Compound & Symmetry & Case & Theory & Remark & Result \\
\hline
BaBrIO4 & Aea2, #41 & - & SOGGA & doubtful: it includes the strain energy of another functional's geometry & mixing enthalpy with respect to Ccce BaO4Br2 and Ccce BaO4I2 1.571 meV/atom \\
In2NiPdTi2Zn2 & P-4m2, #115 & - & DFT (PBEsol) & - & enthalpy of formation -0.3 eV atom⁻¹ \\
Al4InN5 & R3m, #160 & - & optB88-vdW & doubtful: it includes the strain energy of another functional's geometry & enthalpy of formation -1.3 eV atom⁻¹ \\
PtNiAgAl3 & P4mm & on the lattice of PtNiCuAl3 & DFT (r2SCAN) & - & near-Fermi-level density of states (DOS, window half-width ≈ 0.2 eV) 0.263 states/eV per atom \\